First-principles data

Within r²SCAN, a neutral Ni vacancy in TaNiSi in P-62m (27-atom cell) is found to have an electronic density of states near the Fermi level (within about 0.4 eV) of 0.575 states/eV per atom.
Within r2SCAN+D3(BJ)-ATM, AlTa4C3 MAX phase is found to have an electronic density of states near the Fermi level (within about 0.4 eV) of 0.305 states/eV per atom.
Within HSE06, bismuth incorporated on the molybdenum sublattice in MoBaO3 in P63/mmc, hexagonal (1/8 substitution) is found to have an electronic density of states near the Fermi level (within about 0.4 eV) of 0.270 states/eV per atom.
In4PdLa in P21/m, monoclinic was studied in HSE06, where its electronic density of states near the Fermi level (within about 0.4 eV) equals 0.294 states/eV per atom.
Within r²SCAN, Ti3MoAlCo in Amm2 is found to have an electronic density of states near the Fermi level (within about 0.4 eV) of 0.682 states/eV per atom, a spin polarization near EF of 14.41 %, a maximum atom-resolved spin moment of 1.573 μ_B and a mixing enthalpy with respect to Cmmm Ti3MoAl2 and Cmmm Ti3MoCo2 of 38.49 meV/atom.
Within HSE06+D3(BJ), bismuth incorporated on the sulfur sublattice (site 3 of 4) in Pt4S4Se3Te in Pm, monoclinic (1/8 substitution) is found to have an electronic density of states near the Fermi level (within about 0.4 eV) of 0.161 states/eV per atom.
A neutral platinum monovacancy in Zn4Pt2Sr in P42/mnm, tetragonal (supercell of 28 atoms) was studied in r²SCAN, where its electronic density of states near the Fermi level (within about 0.4 eV) equals 0.296 states/eV per atom.
Platinum incorporated on the nickel sublattice (next to 4 Al, 4 Ni, 2 Ru and 4 Ti) in Al3Ni2Ru3Ti2 in P4mm, tetragonal (1/8 substitution) was studied in GGA-PBEsol, where its electronic density of states near the Fermi level (within about 0.4 eV) equals 0.405 states/eV per atom.
Within GGA-PBEsol, NbMg5O6 in C2/m, monoclinic is found to have an electronic density of states near the Fermi level (within about 0.4 eV) of 0.569 states/eV per atom.
Within optB88-vdW, Ti2CoNi in Amm2 is found to have an electronic density of states near the Fermi level (within about 0.4 eV) of 0.913 states/eV per atom.
Within vdW-DF3-opt2, Sc2CoSiGe in C2/m is found to have an electronic density of states near the Fermi level (within about 0.4 eV) of 0.654 states/eV per atom.
Within GGA-PBEsol, neutral antisite gallium on the magnesium sublattice in GaPd2Mg in P4/mmm, tetragonal (supercell of 32 atoms) is found to have an electronic density of states near the Fermi level (within about 0.4 eV) of 0.402 states/eV per atom.
Chromium incorporated on the vanadium sublattice (site 2 of 3) in V5Ba5O14 in P-3m1, trigonal (1/5 substitution) was studied in PBEsol+U, where its electronic density of states near the Fermi level (within about 0.4 eV) equals 0.254 states/eV per atom, its spin polarization near EF equals 99.61 %, its net μ_spin per cell equals 8.004 μ_B and its maximum atom-resolved spin moment equals 3.004 μ_B.
BiSr3O6 in R-3, rhombohedral was studied in optPBE-vdW, where its electronic density of states near the Fermi level (within about 0.4 eV) equals 1.163 states/eV per atom.
Within GGA-PBEsol, AuTi3C in Pm-3m, cubic is found to have an electronic density of states near the Fermi level (within about 0.4 eV) of 0.686 states/eV per atom.
Within GGA-PBEsol, Ni substituting for Al (site 1 of 6) in TaNb3Al12 in P2/m (1 in 24) is found to have an electronic density of states near the Fermi level (within about 0.4 eV) of 0.370 states/eV per atom, a spin polarization near EF of -5.75 %, a net μ_spin per cell of 0.561 μ_B and a maximum atom-resolved spin moment of 0.281 μ_B.
Within OFR2, neutral antisite aluminum on the cobalt sublattice in Al5Co in I4/mcm, tetragonal (supercell of 24 atoms) is found to have an electronic density of states near the Fermi level (within about 0.4 eV) of 0.346 states/eV per atom.
Within GGA-PBEsol, a neutral silver monovacancy (site 3 of 7) in ZnAg14Au in Amm2, orthorhombic (supercell of 32 atoms) is found to have an electronic density of states near the Fermi level (within about 0.4 eV) of 0.245 states/eV per atom.
A neutral tantalum monovacancy in L10 IrTa (supercell of 32 atoms) was studied in r2SCAN+SOC, where its electronic density of states near the Fermi level (within about 0.4 eV) equals 0.702 states/eV per atom.
Within LDA, PtNb2 in P4/nmm, tetragonal is found to have an electronic density of states near the Fermi level (within about 0.4 eV) of 0.859 states/eV per atom.
Within HSE06, a neutral antimony monovacancy in In2Ti5Sb in I4/mmm, tetragonal (supercell of 32 atoms) is found to have an electronic density of states near the Fermi level (within about 0.4 eV) of 0.675 states/eV per atom.
Neutral antisite gallium on the copper sublattice (site 2 of 5) in GaInCu14 in P4/mmm, tetragonal (supercell of 32 atoms) was studied in WC, where its electronic density of states near the Fermi level (within about 0.4 eV) equals 0.287 states/eV per atom.
Phosphorus incorporated on the selenium sublattice (site 4 of 4) in a sheet of TaZr3Se8 (6.25% P substitution) was studied in r2SCAN+SOC, where its electronic density of states near the Fermi level (within about 0.4 eV) equals 0.265 states/eV per atom.
Within r2SCAN+SOC, tungsten incorporated on the molybdenum sublattice (next to 5 Ge and 4 Si) in Mo3TaSi2Ge6 in Pm, monoclinic (1/6 substitution) is found to have an electronic density of states near the Fermi level (within about 0.4 eV) of 0.209 states/eV per atom.